Simulation summary

r2SCAN+rVV10 gives Se4SnSrZn (#40) a maximum n⁷p²/(ρv) for Brillouin scattering of 1640 10⁻⁹ m² s/kg, an orientation-averaged dn/dp of 33.93 10⁻³ per GPa, a max. stress optical coefficient (SOC) of 24.79 per TPa and a maximum acousto-optic figure of merit M_2 for longitudinal waves of 53.89 10⁻¹⁵ s³/kg.
r2SCAN gives LiMoO3 (#44) a luminous transmittance in daylight (10 nm film) of 96 %, a difference in %R between polarizations (λ = 633 nm) of 5 points and an E_p,mid/E_p,max of the three principal plasma energies of 1.
r2SCAN+rVV10 gives CdInLuSe3 (#63) a formation energy from the elements of -1.13 eV atom⁻¹.
PBE gives BaKP2Si (#69) a formation energy from the elements of -0.53 eV atom⁻¹.
r2SCAN gives Rb2LiScCl6 (Fm-3m) an electronic contribution to the dielectric constant from r2SCAN of 2.88.
r2SCAN predicts that In2LiPd (#225) has an electron-phonon resistivity at 300 K of 9.6 μΩ-cm.
r2SCAN+rVV10 predicts that Bi6ClNi (#12) has a formation energy from the elements of -0.15 eV atom⁻¹.
r2SCAN predicts that AgBa4PPb (#24) has a calculated direct gap E_g^dir of 0.27 eV.
DD-r2SCANH with spin-orbit coupling gives Sr2GaSbO6 (I4/m) a minimum direct energy gap less the fundamental gap with the dielectric-dependent hybrid DD-r²SCANH of 0.00 eV.
r2SCAN+rVV10 predicts that Li3PbSb3Te7 (#146) has a total magnetic moment per atom of 0.00 Bohr magnetons per atom.
HSE06+D3 gives CuOSeY (#129) a calculated direct gap E_g^dir of 2.66 eV, a ρ of 6.58 g cm⁻³ and an energy relative to competing phases of -34 meV atom⁻¹. As measured, it has an optical gap of 2.58 eV (tetragonal, powder, direct, diffuse reflection).
r2SCAN predicts that As3Lu2O12Rb3 (#5) has a formation energy from the elements of -2.29 eV atom⁻¹.